According to r2SCAN+rVV10, P63/mmc Mg(0001) on Fd-3m LiGa(110), fit 3 has a work of separation W_sep of 1.14 J m-2, a shortest interatomic distance across the interface of 2.79 Å and a contact potential across the interface of -0.286 eV.
According to r2SCAN+rVV10, CsCl-type PrHg(111) with a tetragonal Sn(110) overlayer, coincidence cell 3 has a work of separation W_sep of 2.23 J m-2, a shortest interatomic distance across the interface of 2.89 Å and a contact potential across the interface of 1.86 eV.
According to r2SCAN+rVV10, P21/m ZrSe3(001) on P42/mnm SnO2(100) has a work of separation W_sep of 0.264 J m-2, a shortest interatomic distance across the interface of 3.16 Å and an interface dipole potential step ΔV of -0.521 eV.
According to r2SCAN+rVV10 with HSE06 band edges, R3m GeTe(11-20) on Pa-3 PtAs2(110) has a VBO (film − the substrate) of 0.579 eV and a CBO (film − the substrate) of 0.569 eV.
At the r²SCAN level, Ga2AsSb(001) covered by La shows an interfacial energy of -4.08 J m-2.
According to r2SCAN with HSE06 band edges, an InZr/Al2O3 stack (remark: a learned potential made the glass; doubtful) has a hole Schottky barrier of 4.64 eV.
According to HSE06 with spin–orbit coupling, the interface of Al0.75Ga0.25N with Al0.375Ga0.625N on a (0001) AlN substrate has a CBO (second layer − the first layer) of -0.513 eV, a theoretical Eg(first layer) of 5.04 eV and a theoretical Eg(second layer) of 4.13 eV.
According to r2SCAN+rVV10, hexagonal NbB2(0001) with a tetragonal Sr2Nb5O9(001) overlayer, coincidence cell 3 has a work of separation W_sep of 2.08 J m-2, a shortest interatomic distance across the interface of 2.80 Å and a contact potential across the interface of -4.63 eV.
At the r2SCAN+rVV10 level, a stack of two InGeTe3 monolayers (remark: this method failed a lab check: work of separation) shows an ideal work of separation of 0.262 J m-2.
According to r2SCAN with HSE06 band edges, an Al3Cd/HfO2 stack (remark: a learned potential made the glass; doubtful) has a hole Schottky barrier of 4.41 eV.
At the r2SCAN+rVV10 with HSE06 band edges level, fcc Ag(100) deposited on monoclinic MgGeO3(110) (remark: this method failed a lab check: a barrier's change between two metals on one substrate) shows an electron Schottky barrier of 0.448 eV and a hole Schottky barrier of 4.14 eV.
According to r²SCAN, LiPd4Cd8 (I4/mmm) has a bulk modulus B0 of 79 GPa.
According to r2SCAN+rVV10, monolayer InSe on Pt(110) has an unrelaxed W_sep of 1.28 J m-2, a sheet-to-surface distance of 2.22 Å, a contact work function of 5.34 eV and a shift of the vacuum level caused by the 2D overlayer of -0.634 eV.
According to r2SCAN+rVV10 with HSE06 band edges, a MoTe2/ZrSeS heterobilayer (remark: this method failed a lab check: barrier for holes) has a VBO (bottom layer − the top layer) of -1.03 eV.
At the r2SCAN+rVV10 with HSE06 band edges level, Cr(110) in contact with K-ended cubic perovskite-structured KMgF3(001) shows an electron Schottky barrier of 4.09 eV.
According to r2SCAN+rVV10, Fm-3m Rb2PtCl6(100) on Pm-3m RbCaF3(100) has a work of separation W_sep of 0.258 J m-2, a shortest interatomic distance across the interface of 2.79 Å and an interface dipole potential step ΔV of 0.0880 eV.